## Ti<sub>6</sub>InSn<sub>2</sub> (P-62m)
HSE12s results
calculated E<sub>gap</sub>: 0.00 eV

## NaMgAuF<sub>6</sub> (P312)
hybrid DFT (HSE06) results
remark: doubtful: the cells may be in different spin or electronic states, so their differences needn't come from the stated change
calculated E<sub>gap</sub>: 0.00 eV

## Ru<sub>7</sub>Rh (P-6m2)
HSEsol+SOC results
calculated E<sub>gap</sub>: 0.00 eV

## LaInO<sub>3</sub> (P6<sub>3</sub>/mmc), under an applied pressure of 8 GPa
hybrid DFT (HSE06) results
calculated E<sub>gap</sub>: 3.89 eV

## Sr<sub>2</sub>AuP (Fm-3m)
PBE0 results
calculated E<sub>gap</sub>: 1.46 eV

## Mg<sub>3</sub>BN<sub>3</sub> (P4/mmm)
rMGGAC results
calculated E<sub>gap</sub>: 0.83 eV

## MgTlF<sub>3</sub> (Pm-3m)
hybrid DFT (HSE06) results
calculated E<sub>gap</sub>: 5.26 eV

## V<sub>2</sub>Zn<sub>5</sub>Fe (C222), lattice parameters set to V<sub>2</sub>AlZn<sub>5</sub> values
HSE12s results
calculated E<sub>gap</sub>: 0.00 eV